Calculated properties

formula, symmetry, lab value, method, atomization energy per atom [eV/atom]
AgGaTe₂, "I4̄2d, tetragonal", cohesive energy 2.81 eV per atom (heat of atomization), r²SCAN+rVV10, 3.10
YAg, Pm-3m, -, r2SCAN, 3.82